SiO2/Si3N4, N atom (bonded to 2 Si at 1.67 to 1.73 Å and 1 Al at 1.85 Å; bonded to the added Al; 2.9 Å into the amorphous Si3N4 from the interface) at a Si dangling bond (backed by three N) with Al in place of the Si (charge -3; spin moment 1 μB; 2.1 Å into the amorphous Si3N4 from the interface) in a stack by PBEsol ΔSCF on HSE06 geometries (remark: atoms' shifts narrowly missed their lab check; one small model of the interface; the mean of any spin-split line) => N 1s core-electron binding energy shift (ΔCEBE), zeroed at the interior average of the amorphous Si3N4 film without the defect -2.66 eV